First-principles data

InSb2Te3Se [#6] by PET-MAD-S 1.6 (machine-learned potential) (remark: doubtful: it includes the strain energy of another functional's geometry) => energy of mixing ΔE_mix (reference states: InSb2Te4 and InSb2Se4, both in space group R-3m) 4.732 meV per atom
InSb2Te2Se2 [P2/m] by r2SCAN+D3(BJ) (remark: doubtful: it includes the strain energy of another functional's geometry) => energy of mixing ΔE_mix (reference states: InSb2Te4 and InSb2Se4, both in space group R-3m) 13.77 meV per atom